Relaxed structures from a DFT study of N on Si's site at the I3 (T2) stacking fault on (0001) in Si (P63/mmc)

They can include metastable forms, forms that only their symmetry keeps from distorting, and reference structures, such as a clean host or a free molecule. Many lattices were held, and may come from another functional. Learned potentials proposed many of the starting structures, and made any amorphous part.

A periodic cell with the fault and a point defect at one site (1 N and 239 Si atoms, charge +1), relaxed in r2SCAN:
240
Lattice="11.487 -6.632 0 0 13.264 0 0 0 31.6319" pbc="T T T"
Si 5.744 -3.317 0.022
Si 9.571 -3.315 0.022
Si 0.001 0 0.022
Si 3.83 0 0.022
Si 7.659 0.001 0.022
Si 1.915 3.316 0.022
Si 5.746 3.317 0.022
Si 9.573 3.315 0.022
Si 0 6.632 0.022
Si 3.831 6.632 0.022
Si 7.658 6.633 0.022
Si 1.915 9.946 0.022
Si 5.744 -3.317 2.395
Si 9.571 -3.315 2.396
Si 0 0 2.394
Si 3.83 0 2.394
Si 7.659 0.001 2.395
Si 1.915 3.316 2.393
Si 5.746 3.317 2.396
Si 9.573 3.315 2.395
Si -0.001 6.633 2.395
Si 3.831 6.632 2.395
Si 7.657 6.633 2.395
Si 1.915 9.945 2.396
Si 7.658 -4.421 3.199
Si 1.915 -1.106 3.192
Si 5.745 -1.106 3.193
Si 9.573 -1.104 3.199
Si 0 2.211 3.192
Si 3.831 2.211 3.192
Si 7.66 2.211 3.199
Si 1.915 5.528 3.193
Si 5.745 5.528 3.199
Si 9.572 5.526 3.193
Si 0 8.842 3.199
Si 3.831 8.842 3.199
Si 1.915 -1.107 5.564
Si 5.744 -1.106 5.565
Si 9.572 -1.103 5.574
Si -0.001 2.211 5.564
Si 3.831 2.211 5.564
Si 7.661 2.211 5.574
Si 1.915 5.527 5.564
Si 5.745 5.529 5.574
Si 9.572 5.526 5.565
Si -0.001 8.841 5.574
Si 3.831 8.841 5.574
Si 7.656 8.843 5.574
Si 5.742 -3.311 6.377
Si 9.572 -3.316 6.367
Si 0 0 6.361
Si 3.83 0 6.361
Si 7.653 -0.001 6.377
Si 1.915 3.317 6.361
Si 5.744 3.316 6.367
Si 9.574 3.321 6.377
Si 0.003 6.628 6.377
Si 3.826 6.628 6.377
Si 7.663 6.631 6.377
Si 1.915 9.947 6.367
Si 9.569 -3.314 8.738
Si 0.003 0.001 8.73
Si 3.826 0.001 8.73
Si 1.915 3.313 8.73
Si 5.746 3.317 8.738
Si 1.915 9.944 8.738
Si 5.738 -3.305 8.753
Si 7.646 0 8.752
Si 9.578 3.326 8.753
Si 0.006 6.621 8.752
Si 3.823 6.622 8.752
Si 7.67 6.632 8.753
Si 7.654 -4.416 9.539
Si 1.915 -1.104 9.525
Si 9.567 -1.104 9.539
Si 0.001 2.21 9.525
Si 3.828 2.21 9.526
Si 7.662 2.216 9.539
Si 5.75 5.528 9.539
Si 0.003 8.837 9.539
Si 3.827 8.837 9.539
Si 5.722 -1.092 9.573
Si 1.915 5.502 9.573
Si 9.595 5.539 9.574
Si 7.653 -4.412 11.908
Si 9.563 -1.106 11.908
Si -0.001 2.211 11.892
Si 3.83 2.211 11.893
Si 7.663 2.219 11.908
Si 5.754 5.526 11.908
Si 0.006 8.834 11.908
Si 3.824 8.834 11.908
Si 1.914 12.157 11.892
Si 5.705 -1.083 11.967
Si 1.915 5.482 11.967
Si 9.611 5.549 11.967
Si 9.572 -3.316 12.695
Si 7.647 0.008 12.707
Si 11.485 -0.014 12.706
Si 5.744 3.316 12.696
Si 9.585 3.321 12.707
Si 3.831 6.618 12.706
Si 7.669 6.64 12.707
Si 1.915 9.947 12.695
Si 5.731 9.953 12.706
Si 0.07 0.04 12.765
Si 3.759 0.04 12.764
Si 1.914 3.235 12.764
Si 5.699 -3.27 15.049
Si 9.554 -3.305 15.04
Si 7.597 0.017 15.049
Si 5.763 3.327 15.04
Si 9.619 3.362 15.049
Si 0.018 6.57 15.049
Si 3.814 6.57 15.049
Si 7.721 6.649 15.049
Si 1.915 9.927 15.04
Si 0.269 0.155 15.151
Si 3.562 0.154 15.15
Si 1.915 3.007 15.15
Si 7.639 -2.199 15.845
N 1.916 1.105 15.817
Si 9.573 1.106 15.842
Si 7.678 4.433 15.846
Si 1.915 7.715 15.845
Si 5.744 7.738 15.842
Si 9.675 -5.496 15.852
Si 3.752 -2.138 15.852
Si 5.643 1.136 15.852
Si 0.024 4.318 15.852
Si 3.805 4.318 15.852
Si 0.078 11.126 15.852
Si 1.915 1.105 17.873
Si 9.566 -5.515 18.209
Si 7.657 -2.209 18.212
Si 11.475 -2.21 18.209
Si 5.751 1.116 18.21
Si 9.573 1.105 18.207
Si 3.843 4.422 18.209
Si 7.661 4.423 18.213
Si 1.915 7.735 18.212
Si 5.744 7.738 18.207
Si 0.007 11.042 18.209
Si 3.824 11.042 18.209
Si 0.031 0.017 18.893
Si 3.8 0.018 18.894
Si 1.916 3.282 18.893
Si 9.569 -3.313 19.013
Si 7.661 0.001 19
Si 5.748 3.319 19.013
Si 9.572 3.314 19
Si -0.001 6.634 19
Si 3.831 6.634 19
Si 7.656 6.633 19
Si 1.915 9.944 19.013
Si 5.745 9.946 19
Si 0.037 0.021 21.284
Si 3.793 0.021 21.284
Si 7.655 0.005 21.348
Si 11.485 -0.005 21.347
Si 1.915 3.273 21.284
Si 9.579 3.317 21.348
Si 3.831 6.627 21.348
Si 7.662 6.637 21.348
Si 5.738 9.949 21.348
Si 9.57 -3.314 21.357
Si 5.747 3.318 21.357
Si 1.915 9.944 21.357
Si 7.655 -4.417 22.146
Si 1.915 -1.101 22.127
Si 5.719 -1.091 22.102
Si 9.568 -1.104 22.146
Si 0.004 2.209 22.127
Si 3.826 2.209 22.127
Si 7.662 2.214 22.146
Si 1.915 5.498 22.101
Si 5.749 5.528 22.146
Si 9.598 5.541 22.101
Si 0.002 8.838 22.146
Si 3.828 8.838 22.146
Si 7.657 -4.419 24.515
Si 1.915 -1.101 24.503
Si 5.731 -1.098 24.487
Si 9.57 -1.104 24.515
Si 0.005 2.209 24.503
Si 3.826 2.209 24.503
Si 7.661 2.213 24.515
Si 1.915 5.512 24.487
Si 5.747 5.528 24.515
Si 9.586 5.535 24.487
Si 0.002 8.84 24.515
Si 3.829 8.84 24.515
Si 5.741 -3.309 25.304
Si 9.576 -3.317 25.307
Si 0.003 0.002 25.308
Si 3.826 0.002 25.308
Si 7.65 -0.001 25.304
Si 1.915 3.313 25.309
Si 5.742 3.315 25.307
Si 9.576 3.324 25.304
Si 0.005 6.626 25.304
Si 3.824 6.625 25.303
Si 7.667 6.631 25.304
Si 1.915 9.951 25.307
Si 5.744 -3.312 27.677
Si 9.575 -3.317 27.679
Si 0.001 0.001 27.681
Si 3.829 0.001 27.681
Si 7.655 -0.001 27.677
Si 1.915 3.316 27.681
Si 5.742 3.315 27.679
Si 9.574 3.32 27.677
Si 0.003 6.63 27.677
Si 3.827 6.63 27.677
Si 7.662 6.631 27.677
Si 1.915 9.95 27.679
Si 7.658 -4.421 28.477
Si 1.915 -1.105 28.482
Si 5.743 -1.104 28.483
Si 9.573 -1.105 28.477
Si 0.001 2.211 28.482
Si 3.83 2.211 28.482
Si 7.659 2.211 28.477
Si 1.915 5.526 28.483
Si 5.745 5.527 28.477
Si 9.574 5.528 28.483
Si 0.001 8.843 28.477
Si 3.83 8.842 28.477
Si 7.658 -4.421 30.851
Si 1.915 -1.106 30.854
Si 5.744 -1.105 30.855
Si 9.573 -1.105 30.851
Si 0 2.211 30.854
Si 3.83 2.211 30.854
Si 7.659 2.211 30.851
Si 1.915 5.527 30.855
Si 5.745 5.527 30.85
Si 9.573 5.527 30.855
Si 0.001 8.842 30.851
Si 3.83 8.843 30.851

A periodic cell with the fault and a point defect at one site (1 N and 239 Si atoms, charge +1), relaxed in r2SCAN:
240
Lattice="11.487 -6.632 0 0 13.264 0 0 0 31.6319" pbc="T T T"
Si 5.744 -3.314 0.03
Si 9.572 -3.314 0.025
Si 0 0.002 0.024
Si 3.83 0.003 0.024
Si 7.659 0.002 0.028
Si 1.916 3.318 0.024
Si 5.744 3.318 0.03
Si 9.573 3.317 0.025
Si 0 6.634 0.03
Si 3.83 6.634 0.028
Si 7.658 6.635 0.025
Si 1.915 9.949 0.024
Si 5.744 -3.314 2.404
Si 9.572 -3.315 2.397
Si 0 0.002 2.396
Si 3.829 0.003 2.397
Si 7.658 0.002 2.401
Si 1.916 3.317 2.397
Si 5.743 3.318 2.404
Si 9.574 3.318 2.397
Si 0 6.634 2.404
Si 3.829 6.634 2.401
Si 7.658 6.635 2.397
Si 1.913 9.949 2.397
Si 7.66 -4.421 3.205
Si 1.915 -1.103 3.195
Si 5.742 -1.102 3.201
Si 9.573 -1.106 3.201
Si 0 2.213 3.195
Si 3.827 2.211 3.205
Si 7.661 2.214 3.201
Si 1.915 5.526 3.201
Si 5.746 5.53 3.201
Si 9.573 5.529 3.195
Si 0 8.847 3.205
Si 3.827 8.846 3.201
Si 7.664 -4.423 5.581
Si 1.914 -1.104 5.567
Si 5.739 -1.103 5.574
Si 9.573 -1.109 5.574
Si 0 2.211 5.567
Si 3.823 2.209 5.58
Si 7.662 2.215 5.574
Si 1.913 5.523 5.574
Si 5.748 5.529 5.574
Si 9.573 5.528 5.567
Si 3.825 8.847 5.574
Si 0 8.85 5.581
Si 5.744 -3.316 6.367
Si 9.58 -3.32 6.384
Si 0 0.001 6.363
Si 3.82 -0.004 6.383
Si 7.657 0.001 6.366
Si 1.906 3.312 6.384
Si 5.742 3.316 6.367
Si 9.572 3.327 6.384
Si -0.001 6.634 6.367
Si 3.828 6.633 6.366
Si 7.666 6.628 6.384
Si 1.914 9.958 6.384
Si 5.742 -3.316 8.735
Si 0 0 8.732
Si 7.658 0 8.734
Si 5.744 3.316 8.735
Si -0.001 6.63 8.735
Si 3.828 6.631 8.733
Si 9.585 -3.328 8.763
Si 3.812 -0.006 8.762
Si 1.901 3.304 8.762
Si 9.576 3.333 8.763
Si 7.674 6.626 8.763
Si 1.91 9.965 8.763
Si 7.656 -4.421 9.536
Si 5.741 -1.105 9.533
Si 9.572 -1.108 9.533
Si 3.83 2.211 9.536
Si 7.66 2.212 9.533
Si 1.914 5.524 9.533
Si 5.745 5.527 9.533
Si 0 8.84 9.535
Si 3.827 8.843 9.533
Si 1.881 -1.086 9.593
Si 0 2.172 9.593
Si 9.605 5.546 9.594
Si 5.748 -1.113 11.9
Si 9.575 -1.1 11.901
Si 3.823 2.206 11.901
Si 7.65 2.208 11.9
Si 1.911 5.533 11.9
Si 5.737 5.519 11.9
Si 0 8.848 11.901
Si 3.836 8.84 11.9
Si 7.664 8.838 11.901
Si 1.88 -1.087 12
Si 0 2.169 12
Si 9.605 5.545 12.001
Si 9.573 -3.311 12.692
Si 3.835 -0.006 12.692
Si 7.657 -0.002 12.698
Si 1.913 3.322 12.693
Si 5.735 3.31 12.691
Si 9.565 3.311 12.693
Si -0.001 6.64 12.691
Si 3.828 6.63 12.698
Si 7.651 6.626 12.693
Si 1.921 9.944 12.693
Si 5.751 9.941 12.691
Si -0.001 13.262 13.02
Si 9.644 -3.391 15.027
N 0.001 -0.001 15.047
Si 3.729 -0.028 15.028
Si 7.658 -0.001 15.046
Si 1.842 3.241 15.028
Si 5.726 3.303 15.034
Si 9.601 3.414 15.028
Si 3.829 6.63 15.046
Si 7.758 6.605 15.028
Si 0 6.652 15.034
Si 5.762 9.935 15.034
Si 1.887 10.045 15.028
Si 1.644 0.948 15.727
Si 9.842 7.58 15.727
Si 0.001 11.363 15.727
Si 7.7 -2.262 15.838
Si 5.679 1.091 15.838
Si 9.594 1.165 15.839
Si 0 4.44 15.832
Si 3.787 4.37 15.839
Si 7.641 4.41 15.832
Si 5.807 7.723 15.839
Si 1.893 7.796 15.839
Si 3.846 11.041 15.831
Si 1.853 1.068 18.134
Si 9.635 7.7 18.134
Si 0.001 11.123 18.134
Si 7.668 -2.222 18.202
Si 5.731 1.1 18.202
Si 9.577 1.117 18.203
Si 0.001 4.431 18.197
Si 3.82 4.41 18.202
Si 7.648 4.414 18.197
Si 1.911 7.748 18.203
Si 5.757 7.732 18.202
Si 3.84 11.045 18.197
Si 5.752 -3.322 18.998
Si 9.587 -3.341 18.961
Si 3.803 -0.002 18.961
Si 7.659 -0.002 18.986
Si 1.902 3.291 18.961
Si 5.737 3.31 18.998
Si 9.587 3.338 18.96
Si 0.001 6.639 18.998
Si 3.83 6.63 18.986
Si 7.686 6.631 18.961
Si 1.902 9.97 18.961
Si 0.001 -0.002 19.06
Si 5.744 -3.317 21.346
Si 9.576 -3.334 21.325
Si 3.813 0.005 21.325
Si 7.659 -0.001 21.337
Si 1.912 3.298 21.325
Si 5.744 3.315 21.346
Si 9.586 3.326 21.325
Si 0.001 6.631 21.346
Si 3.829 6.631 21.337
Si 7.675 6.637 21.325
Si 1.902 9.958 21.325
Si 0 -0.001 21.397
Si 7.661 -4.423 22.137
Si 5.736 -1.1 22.124
Si 9.572 -1.117 22.124
Si 3.828 2.209 22.137
Si 7.669 2.214 22.125
Si 1.916 5.515 22.125
Si 5.753 5.532 22.124
Si 0.001 8.844 22.137
Si 3.82 8.846 22.124
Si 1.92 -1.109 22.153
Si 0.001 2.215 22.153
Si 9.568 5.523 22.154
Si 7.66 -4.422 24.511
Si 1.918 -1.106 24.523
Si 5.741 -1.101 24.502
Si 9.573 -1.11 24.502
Si 0.001 2.214 24.523
Si 3.828 2.21 24.51
Si 7.664 2.213 24.502
Si 1.917 5.523 24.502
Si 5.749 5.53 24.502
Si 9.571 5.526 24.523
Si 0.001 8.845 24.511
Si 3.825 8.845 24.502
Si 5.742 -3.314 25.303
Si 9.571 -3.315 25.316
Si 0.001 0.001 25.315
Si 3.832 0.002 25.316
Si 7.659 0 25.301
Si 1.917 3.318 25.316
Si 5.746 3.318 25.303
Si 9.574 3.314 25.316
Si 0.001 6.63 25.303
Si 3.83 6.633 25.301
Si 7.657 6.634 25.316
Si 1.915 9.946 25.316
Si 5.743 -3.314 27.678
Si 9.572 -3.314 27.686
Si 0.001 0.002 27.687
Si 3.831 0.002 27.686
Si 7.659 0.002 27.677
Si 1.916 3.319 27.686
Si 5.746 3.319 27.678
Si 9.573 3.316 27.687
Si 0.001 6.632 27.678
Si 3.83 6.634 27.677
Si 7.657 6.634 27.687
Si 1.915 9.948 27.686
Si 7.656 -4.418 28.484
Si 1.916 -1.104 28.485
Si 5.746 -1.104 28.483
Si 9.573 -1.102 28.483
Si 0.001 2.213 28.485
Si 3.832 2.214 28.484
Si 7.657 2.211 28.483
Si 1.916 5.53 28.483
Si 5.743 5.528 28.483
Si 9.573 5.528 28.485
Si 0.001 8.842 28.484
Si 3.831 8.843 28.483
Si 7.657 -4.418 30.857
Si 1.916 -1.103 30.857
Si 5.746 -1.104 30.857
Si 9.573 -1.102 30.857
Si 0.001 2.214 30.857
Si 3.831 2.214 30.856
Si 7.657 2.212 30.857
Si 1.915 5.53 30.857
Si 5.743 5.528 30.857
Si 9.573 5.529 30.857
Si 0.001 8.843 30.857
Si 3.831 8.844 30.857

A periodic cell with the fault and a point defect at one site (1 N and 239 Si atoms, charge +1), relaxed in r2SCAN:
240
Lattice="11.487 -6.632 0 0 13.264 0 0 0 31.6319" pbc="T T T"
Si 5.742 -3.316 0.034
Si 9.57 -3.316 0.025
Si 0 -0.001 0.024
Si 3.83 0.001 0.025
Si 7.657 -0.001 0.033
Si 1.916 3.316 0.025
Si 5.743 3.316 0.034
Si 9.572 3.314 0.025
Si -0.001 6.631 0.034
Si 3.828 6.631 0.033
Si 7.656 6.633 0.025
Si 1.914 9.946 0.025
Si 5.743 -3.316 2.41
Si 9.569 -3.316 2.397
Si 0 0 2.395
Si 3.831 0.002 2.397
Si 7.658 0 2.407
Si 1.917 3.316 2.397
Si 5.743 3.316 2.41
Si 9.573 3.313 2.397
Si 0 6.632 2.41
Si 3.829 6.632 2.407
Si 7.655 6.634 2.397
Si 1.913 9.945 2.397
Si 7.661 -4.423 3.208
Si 1.917 -1.107 3.188
Si 5.741 -1.103 3.207
Si 9.572 -1.109 3.207
Si 0 2.214 3.188
Si 3.826 2.209 3.208
Si 7.661 2.212 3.207
Si 1.915 5.523 3.207
Si 5.746 5.529 3.208
Si 9.57 5.525 3.188
Si 0 8.846 3.208
Si 3.825 8.844 3.207
Si 7.664 -4.425 5.584
Si 1.919 -1.108 5.557
Si 5.738 -1.102 5.582
Si 9.572 -1.113 5.582
Si 0 2.216 5.557
Si 3.822 2.207 5.584
Si 7.664 2.214 5.582
Si 1.915 5.52 5.582
Si 5.749 5.53 5.582
Si 9.568 5.524 5.557
Si 3.823 8.846 5.582
Si 0 8.85 5.584
Si 0 0 6.321
Si 5.744 -3.317 6.369
Si 9.582 -3.326 6.391
Si 3.815 -0.004 6.391
Si 7.658 0 6.377
Si 1.904 3.306 6.391
Si 5.742 3.315 6.369
Si 9.576 3.329 6.391
Si 0 6.633 6.369
Si 3.829 6.632 6.377
Si 7.671 6.628 6.391
Si 1.911 9.961 6.391
Si 5.737 -3.312 8.735
Si 0 0 8.673
Si 7.658 0 8.747
Si 5.75 3.32 8.735
Si 0 6.625 8.735
Si 3.829 6.632 8.747
Si 9.586 -3.339 8.773
Si 3.802 -0.001 8.773
Si 1.9 3.293 8.773
Si 9.585 3.34 8.773
Si 7.685 6.631 8.773
Si 1.901 9.972 8.773
Si 7.649 -4.416 9.541
Si 5.731 -1.102 9.536
Si 9.576 -1.117 9.536
Si 3.838 2.216 9.541
Si 7.667 2.22 9.535
Si 1.91 5.515 9.536
Si 5.756 5.53 9.535
Si 0 8.832 9.541
Si 3.82 8.852 9.536
Si 1.853 -1.07 9.604
Si 0 2.14 9.603
Si 9.634 5.562 9.603
Si 7.64 -4.411 11.905
Si 9.593 -1.165 11.897
Si 5.68 -1.093 11.898
Si 3.847 2.221 11.905
Si 7.7 2.26 11.897
Si 1.894 5.466 11.897
Si 5.807 5.539 11.897
Si 0 8.822 11.905
Si 3.787 8.891 11.898
Si 1.645 -0.95 12.009
Si 0 1.902 12.008
Si 9.841 5.682 12.008
Si 9.6 -3.414 12.709
Si 5.724 -3.305 12.703
N 0 0 12.688
Si 3.729 0.025 12.708
Si 7.657 0 12.691
Si 1.887 3.218 12.708
Si 5.762 3.327 12.703
Si 9.644 3.389 12.708
Si 0 6.61 12.703
Si 3.829 6.632 12.691
Si 7.757 6.658 12.709
Si 1.843 10.021 12.709
Si 0.001 0.001 14.715
Si 5.736 -3.311 15.045
Si 9.567 -3.313 15.044
Si 3.835 0.004 15.043
Si 7.658 0 15.038
Si 1.921 3.32 15.043
Si 5.751 3.32 15.045
Si 9.573 3.309 15.044
Si 0 6.624 15.045
Si 3.829 6.632 15.038
Si 7.653 6.636 15.044
Si 1.914 9.942 15.044
Si 9.608 -5.547 15.734
Si 1.88 1.086 15.734
Si 0 11.095 15.734
Si 3.824 -2.208 15.835
Si 7.651 -2.209 15.835
Si 5.749 1.111 15.835
Si 9.575 1.098 15.835
Si 0 4.415 15.835
Si 3.837 4.423 15.835
Si 7.664 4.425 15.835
Si 1.912 7.731 15.835
Si 5.739 7.743 15.835
Si 9.606 -5.546 18.143
Si 1.881 1.086 18.143
Si 0 11.092 18.143
Si 3.831 -2.212 18.202
Si 7.66 -2.212 18.204
Si 5.741 1.104 18.204
Si 9.573 1.108 18.204
Si 0 4.424 18.203
Si 3.827 4.42 18.204
Si 7.656 4.42 18.203
Si 1.914 7.74 18.204
Si 5.746 7.736 18.204
Si 5.745 -3.317 18.997
Si 9.577 -3.333 18.971
Si 0 0 19.001
Si 3.812 0.005 18.971
Si 7.658 0 18.998
Si 1.911 3.299 18.971
Si 5.742 3.315 18.997
Si 9.586 3.328 18.971
Si 0 6.634 18.997
Si 3.829 6.632 18.998
Si 7.675 6.637 18.971
Si 1.902 9.96 18.971
Si 5.742 -3.316 21.348
Si 9.572 -3.328 21.332
Si 3.819 0.005 21.332
Si 7.658 0 21.348
Si 1.914 3.304 21.332
Si 5.745 3.316 21.348
Si 9.582 3.321 21.332
Si 0 6.63 21.348
Si 3.829 6.631 21.348
Si 7.667 6.637 21.332
Si 1.905 9.953 21.332
Si 0 0 21.354
Si 7.658 -4.422 22.141
Si 1.915 -1.106 22.141
Si 5.737 -1.101 22.133
Si 9.572 -1.114 22.133
Si 0 2.211 22.141
Si 3.829 2.21 22.14
Si 7.665 2.214 22.133
Si 1.915 5.518 22.133
Si 5.75 5.531 22.133
Si 9.572 5.526 22.141
Si 0 8.843 22.14
Si 3.822 8.846 22.133
Si 7.658 -4.422 24.514
Si 1.915 -1.106 24.514
Si 5.74 -1.103 24.508
Si 9.572 -1.11 24.509
Si 0 2.211 24.515
Si 3.829 2.21 24.514
Si 7.662 2.212 24.509
Si 1.915 5.522 24.509
Si 5.747 5.529 24.509
Si 9.572 5.526 24.515
Si 0 8.843 24.514
Si 3.826 8.844 24.509
Si 5.741 -3.315 25.309
Si 9.572 -3.317 25.315
Si 0 -0.001 25.312
Si 3.828 0 25.315
Si 7.658 -0.001 25.308
Si 1.915 3.315 25.315
Si 5.745 3.316 25.309
Si 9.573 3.315 25.315
Si 0 6.629 25.309
Si 3.829 6.631 25.308
Si 7.658 6.632 25.315
Si 1.914 9.947 25.315
Si 5.742 -3.316 27.682
Si 9.572 -3.316 27.687
Si 0 0 27.685
Si 3.829 0 27.687
Si 7.658 0 27.682
Si 1.915 3.316 27.687
Si 5.744 3.316 27.682
Si 9.572 3.315 27.687
Si 0 6.63 27.682
Si 3.829 6.631 27.682
Si 7.657 6.632 27.687
Si 1.915 9.947 27.687
Si 7.656 -4.421 28.485
Si 1.915 -1.106 28.486
Si 5.745 -1.106 28.486
Si 9.572 -1.104 28.486
Si 0 2.21 28.486
Si 3.831 2.211 28.485
Si 7.657 2.21 28.486
Si 1.914 5.528 28.487
Si 5.742 5.526 28.486
Si 9.572 5.526 28.486
Si 0 8.84 28.485
Si 3.83 8.842 28.486
Si 7.655 -4.42 30.858
Si 1.915 -1.106 30.858
Si 5.745 -1.107 30.86
Si 9.572 -1.104 30.86
Si 0 2.211 30.858
Si 3.831 2.212 30.858
Si 7.656 2.209 30.86
Si 1.914 5.528 30.861
Si 5.742 5.525 30.86
Si 9.571 5.526 30.858
Si 0 8.839 30.858
Si 3.83 8.841 30.86
